DFT results

We ran r²SCAN with HSE06 band edges on P incorporated on the S sublattice in CaCu₂S₂ (space group P3̄m1, No. 164) (in the growth that favours it most) and found that its energy of defect formation with the Fermi level at the gap centre is 0.91 eV.
When a missing Ba atom in Ba₂ZnBi₂ (space group Ibam, No. 72) (in the growth that favours it most) is calculated with r²SCAN+rVV10 with HSE06 band edges, the energy of defect formation with the Fermi level at the gap centre is 1.18 eV.
We ran r²SCAN with HSE06 band edges on vanadium incorporated on the Zn sublattice in Zn₅Se₄S (space group R3m, No. 160) (site 3a at 0 0 0.2, in the growth that favours it most) and found that its energy of defect formation with the Fermi level at the gap centre is 1.23 eV.
We ran r²SCAN with HSE06 band edges on a missing In atom in InAlO₃ (space group P6₃/mmc, No. 194) (in the growth that favours it most) and found that its energy of defect formation with the Fermi level at the gap centre is 5.06 eV.